(100)-oriented ScTaGa₂Si₂ surface in #5, 8.9 Å slab; DFT-PBE; vacuum work function 4.2 eV
Mg3Ru2 in P4132, (001) surface, 3.4 Å film; DFT-PBE; vacuum work function 3.4 eV